| formula | case | theory | remark | log10 of the ratio of the uptake rate on Si3N4 to that on SiO2 at 150 °C | log10 of the ratio of the uptake rate on Si3N4 to that on SiO2 at 250 °C |
|---|---|---|---|---|---|
| amorphous Si3N4 with 4.3 NH2 and 4.3 NH per nm² versus amorphous SiO2 with 4.1 OH per nm² | initial uptake of HfCl4 after the inhibitor (dimethylamino)trimethylsilane (100 Pa; a full layer wherever it stays), precursor at 10 Pa | transition-state theory on HSE06-D3(BJ)//r²SCAN+rVV10 (no better than guessing on published processes) | r2SCAN+rVV10 missed its lab check on sticking probabilities; first steps on ideal surfaces, not a film's selectivity; one patch of a glass that a learned potential made; the slab has a lower form; this approach missed its lab check on selectivity; uptake on Si3N4 may be too high; uptake on SiO2 may be too high | 13.9 | 12.2 |